{"compound": "(010) orthorhombic zinc germanium dinitride surface", "space_group": "Pna2_1, #33", "system": "thickness t = 6.4 Å", "method": "PBEsol", "specific surface energy [J m-2]": 1.80}
{"compound": "(110) tetragonal Zr4AuAg surface", "space_group": "P4/mmm, #123", "system": "thickness t = 6.9 Å", "method": "r2SCAN+D3(BJ)", "specific surface energy [J m-2]": 2.12}
{"compound": "(10-10) hexagonal Pd3Ni3Ge2Si surface", "space_group": "P-62m, #189", "system": "thickness t = 21.5 Å", "method": "r2SCAN+rVV10", "remark": "doubtful: it includes the strain energy of another functional's geometry", "specific surface energy [J m-2]": 1.88}
{"compound": "(100) tetragonal ordered In0.8Ga0.2As0.8Sb0.2 surface", "space_group": "I-4m2, #119", "system": "thickness t = 8.6 Å", "method": "PBEsol", "specific surface energy [J m-2]": 0.50}
{"compound": "(11-20) hexagonal YCuSi surface", "space_group": "P6_3/mmc, #194", "system": "thickness t = 8.2 Å", "method": "HSE06", "remark": "doubtful: it includes the strain energy of another functional's geometry", "specific surface energy [J m-2]": 1.61}
{"compound": "Ti6RhNi5", "space_group": "C2/m", "system": "(100) surface, 19.1 Å film", "method": "PBEsol", "specific surface energy [J m-2]": 2.07}
{"compound": "(100) tetragonal SrMg2PtGe surface", "space_group": "I4mm, #107", "system": "thickness t = 6.6 Å", "method": "r2SCAN+SOC", "remark": "doubtful: it includes the strain energy of another functional's geometry", "specific surface energy [J m-2]": 1.09}
{"compound": "(001) tetragonal MnGaSi surface", "space_group": "I4/mmm, #139", "system": "thickness t = 9.2 Å", "method": "r²SCAN", "specific surface energy [J m-2]": 1.09}
{"compound": "(001) orthorhombic YAgSe2 surface", "space_group": "P2_12_12_1, #19", "system": "thickness t = 20.4 Å", "method": "optB88-vdW", "remark": "doubtful: it includes the strain energy of another functional's geometry", "specific surface energy [J m-2]": 0.64}
{"compound": "(100) tetragonal ordered Rb0.8K0.2F surface", "space_group": "I4/mmm, #139", "system": "thickness t = 3.9 Å", "method": "HSE06", "specific surface energy [J m-2]": 0.29}
{"compound": "(11-20) trigonal Si4CGe3 surface", "space_group": "P3m1, #156", "system": "thickness t = 3.7 Å", "method": "vdW-DF2", "remark": "doubtful: it includes the strain energy of another functional's geometry", "specific surface energy [J m-2]": 0.38}
{"compound": "(101) tetragonal Co2ZnAl3 surface", "space_group": "P4/mmm, #123", "system": "thickness t = 8.2 Å", "method": "HSE06", "remark": "doubtful: it includes the strain energy of another functional's geometry", "specific surface energy [J m-2]": 1.82}
{"compound": "Ti4SbN2S", "space_group": "P-6m2", "system": "(11-20) surface, 4.8 Å film", "method": "HSE06", "remark": "doubtful: it includes the strain energy of another functional's geometry", "specific surface energy [J m-2]": 1.51}
{"compound": "(110) tetragonal MgSnSb2 surface", "space_group": "I-42d, #122", "system": "thickness t = 6.9 Å", "method": "HSE06", "specific surface energy [J m-2]": 0.51}
{"compound": "(100) tetragonal PdAg8 surface", "space_group": "I4/mmm, #139", "system": "thickness t = 8.6 Å", "method": "PET-MAD-S 1.6 (machine-learned potential)", "specific surface energy [J m-2]": 1.14}
{"compound": "(11-20) rhombohedral trihafnium tetranitride surface", "space_group": "R-3m, #166", "system": "thickness t = 6.8 Å", "method": "HSE06", "specific surface energy [J m-2]": 2.22}
{"compound": "Cs2ThI6", "space_group": "Fm-3m", "system": "(111) surface, 13.7 Å film", "method": "PET-MAD-S 1.6 (machine-learned potential)", "specific surface energy [J m-2]": 0.05}
{"compound": "(11-20) trigonal RuRhCoAl surface", "space_group": "P3m1, #156", "system": "thickness t = 8.2 Å", "method": "PET-OMat-S (machine-learned potential)", "specific surface energy [J m-2]": 2.11}
{"compound": "(10-10) hexagonal Cu11Al surface", "space_group": "P-62m, #189", "system": "thickness t = 11.4 Å", "method": "HSE06", "remark": "doubtful: it includes the strain energy of another functional's geometry", "specific surface energy [J m-2]": 1.57}
{"compound": "(11-20) hexagonal LaIrZn surface", "space_group": "P-6m2, #187", "system": "thickness t = 6.5 Å", "method": "HSE06", "remark": "doubtful: it includes the strain energy of another functional's geometry", "specific surface energy [J m-2]": 1.16}
{"compound": "(001) tetragonal Ta2Ru surface", "space_group": "I4/mmm, #139", "system": "thickness t = 9.7 Å", "method": "r²SCAN", "specific surface energy [J m-2]": 3.86}
{"compound": "(11-20) hexagonal NbPtCu surface", "space_group": "P-6m2, #187", "system": "thickness t = 6.5 Å", "method": "PBEsol", "specific surface energy [J m-2]": 2.51}
{"compound": "(100) orthorhombic ordered Mg0.4Cd0.6S0.2Te0.8 surface", "space_group": "Imm2, #44", "system": "thickness t = 6.7 Å", "method": "HSE06", "specific surface energy [J m-2]": 0.30}
{"compound": "(11-20) rhombohedral Mg2InN surface", "space_group": "R-3m, #166", "system": "thickness t = 8.0 Å", "method": "r2SCAN+D3(BJ)-ATM", "specific surface energy [J m-2]": 1.31}
{"compound": "(110) tetragonal Fe3Pt2Ni surface", "space_group": "P4/mmm, #123", "system": "thickness t = 3.7 Å", "method": "HSE06", "remark": "doubtful: it includes the strain energy of another functional's geometry", "specific surface energy [J m-2]": 2.02}
{"compound": "(001) monoclinic PdAu3Sn6 surface", "space_group": "P2_1/c, #14", "system": "thickness t = 4.8 Å", "method": "r²SCAN", "specific surface energy [J m-2]": 0.50}
{"compound": "KRhSe2", "space_group": "R3m", "system": "(11-20) surface, 7.7 Å film", "method": "PET-OMAD-S (machine-learned potential)", "specific surface energy [J m-2]": 0.74}
{"compound": "(10-11) rhombohedral Cu2Ni3Ge2 surface", "space_group": "R-3m, #166", "system": "thickness t = 10.1 Å", "method": "HSE12s", "remark": "doubtful: it includes the strain energy of another functional's geometry", "specific surface energy [J m-2]": 1.95}
{"compound": "SrY4Se5", "space_group": "C2/m", "system": "(110) surface, 7.7 Å film", "method": "r2SCAN+SOC", "remark": "doubtful: it includes the strain energy of another functional's geometry", "specific surface energy [J m-2]": 0.95}
{"compound": "(101) tetragonal LaGa6 surface", "space_group": "P4/nbm, #125", "system": "thickness t = 7.1 Å", "method": "HSE06", "remark": "doubtful: it includes the strain energy of another functional's geometry", "specific surface energy [J m-2]": 0.99}
{"compound": "(100) monoclinic Cs2HfCl4Br2 surface", "space_group": "C2/m, #12", "system": "thickness t = 12.7 Å", "method": "r²SCAN", "specific surface energy [J m-2]": 0.12}
{"compound": "(110) tetragonal Ta2WCu surface", "space_group": "P4/mmm, #123", "system": "thickness t = 4.6 Å", "method": "HSE03", "remark": "doubtful: it includes the strain energy of another functional's geometry", "specific surface energy [J m-2]": 2.52}